Calculated properties

formula & symmetry & system & method & remark & result \\
\hline
Ba$_{2}$CuF$_{6}$(102) & I4/mmm & top layer half a plane of F, then Ba, from the bulk band edges & HSE06 & - & electron affinity 3.24 eV \\
K2NiF4-type Ba$_{2}$ZrS$_{4}$ & - & vanadium dopant on a Zr site & HSE06 & The perfect crystal gains by a distortion that a defect or a carrier set off in another calculation, so it is probably unstable at 0 K, and these numbers are for the undistorted form & trap level E$_{t}$ − E$_{v}$ (0/1+) 0.21 eV; trap depth E$_{c}$ − E$_{t}$ (0/1+) 1.15 eV; trap level E$_{t}$ − E$_{v}$ (1-/0) 0.67 eV; trap depth E$_{c}$ − E$_{t}$ (1-/0) 0.68 eV \\
Na$_{2}$S$_{2}$O$_{6}$·2H$_{2}$O(010) & Pnma & top layer H, then H (out of NaH), O, Na (out of NaH) and 2 O & r2SCAN & - & mean in-plane tensile surface stress -0.2 N/m \\
CaNiGa$_{2}$(010) & Cmcm & top layer Ca, then 2 Ga & r2SCAN & - & workfunction 2.40 eV \\
GdAl$_{22}$O$_{34}$(001) & P$\bar{1}$ & top layer half a plane of GdO$_{2}$, then 2 Al, from the bulk band edges & r2SCAN & - & ionisation energy 3.25 eV \\
TiRh & P4/mmm & (001) surface, ending in Ti over Rh & r2SCAN & - & workfunction 3.71 eV \\
Rh$_{2}$TiAl(112) & I4/mmm & top layer Rh$_{2}$TiAl, then Rh$_{2}$TiAl & r2SCAN & - & workfunction 4.49 eV \\
Co2VGa & Fm-3m & (111) surface, ending in half a plane of Ga over Co & r2SCAN & - & outward relaxation of surface Ga atoms relative to the slab center -0.11 Å \\